Simulation summary

When SrBaRu2O6 [P4/mmm, tetragonal] ((001) biaxial strain, ε = -0.5%) is calculated with DFT-PBEsol, the magnetic moment is 0.34 μ_B/atom.
We ran PBE+U on Gd4PtGa12 [Im-3m] and found that its magnetic moment is 0.00 μ_B/atom.
When Mn9InGa2 [P-62m, hexagonal] (under biaxial strain of +2% in the (0001) plane, other dimensions fixed) is calculated with DFT-PBEsol (remark: doubtful), the magnetic moment is 0.36 μ_B/atom.
We ran DFT-PBEsol on CuNi2O4 [Fd-3m, cubic] and found that its magnetic moment is 0.11 μ_B/atom.
When a sheet of FeCoO4 is calculated with DFT (LDA), the magnetic moment is 0.50 μ_B/atom.
When LiVS2 [C2/m, monoclinic] is calculated with DFT-PBE, the magnetic moment is 0.00 μ_B/atom.
When TiIn [P-6m2, hexagonal] is calculated with DFT-r2SCAN, the magnetic moment is 0.60 μ_B/atom.
We ran PBE+U on Gd2Ni3Si5 [Ibam, orthorhombic] and found that its magnetic moment is 0.00 μ_B/atom.
When CuInGaO4 [Imma, orthorhombic] is calculated with DFT-PBE, the magnetic moment is 0.14 μ_B/atom.
We ran DFT-HSE06 on HfTi2VS8 [Pmmm, orthorhombic] and found that its magnetic moment is 0.08 μ_B/atom.
When MnFeTi4O8 [F-43m, cubic] ((001) biaxial strain, ε = -1%) is calculated with DFT-PBEsol, the magnetic moment is 0.48 μ_B/atom.
When MnFeNi2 [Imm2, orthorhombic] ((001) biaxial strain, ε = +1.5%) is calculated with DFT-PBEsol, the magnetic moment is 0.00 μ_B/atom.
When WNbV2O8 [Cmmm, orthorhombic] is calculated with DFT (LDA) (remark: doubtful), the magnetic moment is 0.13 μ_B/atom.
We ran DFT-PBE on MnZrO3 [R-3] (+1.6% uniaxial strain along [1-100]) and found that its magnetic moment is 0.00 μ_B/atom.
We ran DFT (LDA) on CsNiCl3 [P6_3/mmc, hexagonal] and found that its magnetic moment is 0.40 μ_B/atom.
When Hf2V2Pd4Si7 [I4/mmm, tetragonal] is calculated with DFT-PBE, the magnetic moment is 0.04 μ_B/atom.
We ran PBE+D2 on Co3Pd2Ni3 [Pm, monoclinic] and found that its magnetic moment is 1.04 μ_B/atom.
We ran SCAN on NiAs-type CrSb [P63/mmc] (+1.2% biaxial strain in the (10-10) plane) and found that its magnetic moment is 1.52 μ_B/atom.
When rutile CoF2 ([100]–[001] shear strain: +6.75%) is calculated with DFT-PBEsol, the magnetic moment is 1.00 μ_B/atom.
We ran DFT-PBEsol on TiV3O8 [P2/m] (+0.5% biaxial strain in the (001) plane) and found that its magnetic moment is 0.25 μ_B/atom.
When HfV4S5Se5 [P3m1, trigonal] (at a pressure of 2 GPa) is calculated with vdW-DF-cx, the magnetic moment is 0.16 μ_B/atom.
We ran rev-vdW-DF2 on PbGeMo2Te6 [R3] (+1% biaxial strain in the (0001) plane) and found that its magnetic moment is 0.41 μ_B/atom.
When VPtTe4 [P2/m, monoclinic] ([100]–[010] shear strain: +2.25%) is calculated with PBE+D3(BJ), the magnetic moment is 0.27 μ_B/atom.
We ran DFT-PBE on FeCo4Ni3 [P-4m2, tetragonal] and found that its magnetic moment is 1.40 μ_B/atom.